{"compound": "interstitial H in the Ir(111) subsurface", "system": "1.7 hydrogen atoms per nm², in the most stable of the sites lying up to 2.15 Å under the surface", "method": "rev-vdW-DF2", "vibrational frequency of H in the fixed host (lowest of three modes) [cm⁻¹]": 831, "vibrational frequency of H in the fixed host (middle of three modes) [cm⁻¹]": 836, "vibrational frequency of H in the fixed host (highest of three modes) [cm⁻¹]": 1586}
{"compound": "transition-state structure for H diffusing into the Rh(111) slab", "system": "H coverage 1.8 atoms/nm², between the most stable surface site and the most stable subsurface site up to 2.15 Å deep", "method": "rev-vdW-DF2", "vibrational frequency of H in the fixed host (lower of two modes across the path) [cm⁻¹]": 1399, "vibrational frequency of H in the fixed host (higher of two modes across the path) [cm⁻¹]": 1402}